crystal  space group  theory  wavenumber of the lowest-lying optical phonon at the Brillouin zone centre (negative if imaginary) [cm^-1]
TiNbRu4Al2  R-3m  GGA-PBE  140.1